Calculated properties

formula & space group & theory & magnetic moment per atom [μB/atom] \\
\hline
cubic rubidium aluminate (RbAlO2) & Fd-3m & r2SCAN & 0.00 \\
Pt2Al3Si & Pn-3m & r2SCAN & 0.00 \\